PET-OMat-S (machine-learned potential) gives Ag2AlMgSc4 (R-3m) (uniaxially strained by +0.75% along [11-20]) an E(ε) − E(0) of 0.258 meV atom⁻¹ and a uniaxial stress σ (positive in tension) of 0.542 GPa.